Simulation summary

Q: What does r2SCAN give for Ba2AgSi3 (space group Fddd)?
A: The formation enthalpy is -0.52 eV/atom.

Task: estimate the r2SCAN result for Rh3PdGe4 (space group Pm).
Answer: interband part of Im ε(ω) at a photon energy of 3 eV 17 and interband part of Im ε(ω) at a photon energy of 5 eV 12